| Crystal | Space group | Functional | Energy of mixing from Nb2V3Al and Ta2V3Al in the R-3m structure [meV/atom] |
|---|---|---|---|
| rhombohedral TaNbV$_{3}$Al | #160 | RPA@r²SCAN | 0.098 |